HSE run on Sr4PbS5 in I4/m finished: average volume per atom = 27.4 Å^3/atom